hexagonal HfCu<sub>2</sub>Al (space group P6<sub>3</sub>/mmc, no. 194), (10-10) surface plane, 3.6 Å thick | HSE03 (remark: doubtful: it includes the strain energy of another functional's geometry) | surface energy σ: 2.17 J m⁻²
Ru2CoNiGe4 (space group Cm), (010) surface, 3.7 Å film | HSEsol | theoretical E<sub>gap</sub>: 0.00 eV
LaPtSbO6 (space group P312), neutral Pt vacancy, 54-atom cell | r2SCAN+D3(BJ) | net spin magnetisation per cell: 4 Bohr magnetons | highest spin magnetic moment among all atomic sites: 0.348 Bohr magnetons
trigonal Gd<sub>6</sub>AsO<sub>8</sub> (space group P3, no. 143), intermediate pair | r2SCAN (remark: doubtful) | net spin magnetisation per cell: 85.25 Bohr magnetons | highest spin magnetic moment among all atomic sites: 6.936 Bohr magnetons
rhombohedral Ge<sub>5</sub>S<sub>2</sub>Se<sub>2</sub>Te (space group R3m, no. 160), (11-20) surface plane, 7.8 Å thick | HSE12+SOC | ionization potential (IP): 5.28 eV
cubic CrIrAl<sub>2</sub> (space group Fm-3m, no. 225), (110) surface plane, 4.2 Å thick | PBEsol+DMFT | largest long-lived d-shell local moment in the paramagnetic state: 4.109 Bohr magnetons | instantaneous d-shell moment (maximum over sites): 4.227 Bohr magnetons
trigonal MgInVCl<sub>6</sub> (space group P312, no. 149) | PET-OMat-S (machine-learned potential) | Hill-averaged shear modulus G<sub>H</sub>: 8.22 GPa | E<sub>Hill</sub>: 21.47 GPa | elastic constant C<sub>11</sub>: 41.45 GPa | elastic constant C<sub>12</sub>: 18.35 GPa | elastic constant C<sub>13</sub>: 11.59 GPa | elastic constant C<sub>33</sub>: 18.01 GPa
orthorhombic HfZrCuSi<sub>4</sub> (space group Cmcm, no. 63) | HSE06 | theoretical E<sub>gap</sub>: 0.00 eV
tetragonal tantalum nitride (TaN) (space group I4<sub>1</sub>md, no. 109) | HISS | theoretical E<sub>gap</sub>: 1.22 eV; vs experiment: TaN (ε, hexagonal, P-62m): band gap = 0 eV (a metal, no gap)
orthorhombic Mg<sub>2</sub>Cd<sub>2</sub>SeTe<sub>3</sub> (space group Pmm2, no. 25), neutral vacancy on the tellurium sublattice (site 2 of 2), pure-element reservoirs, 32-atom supercell | HSE06 | formation energy E<sub>f</sub>: 3.02 eV
orthorhombic TiTe<sub>5</sub> (space group Cmcm, no. 63) | optB86b-vdW (remark: doubtful) | DOS within ~0.4 eV of E<sub>F</sub>: 0.282 states/eV per atom
Os7Ru2As6 (space group R3) | r2SCAN+SOC (remark: doubtful: it includes the strain energy of another functional's geometry) | formation energy from the elements: 0.36 eV atom⁻¹
tetragonal WAgCu (space group I4mm, no. 107) | SevenNet-l3i5 (machine-learned potential) | formation energy from the elements: 0.48 eV atom⁻¹
L21 TiCu<sub>2</sub>Al, (110) surface plane, 4.2 Å thick | r2SCAN+D3(BJ) | surface energy σ: 2.31 J m⁻²
trigonal Mg<sub>2</sub>Zn<sub>5</sub>FeSe<sub>4</sub>Te<sub>4</sub> (space group P3m1, no. 156), intermediate pair | PBEsol | theoretical E<sub>LUMO</sub> − E<sub>HOMO</sub>: 0.000 eV
monoclinic Ga<sub>2</sub>B<sub>3</sub>N<sub>5</sub> (space group Cm, no. 8), neutral vacancy on the nitrogen sublattice (site 5 of 5), 30-atom supercell | rMS-RPBEl | net spin magnetisation per cell: 1 Bohr magnetons | highest spin magnetic moment among all atomic sites: 0.140 Bohr magnetons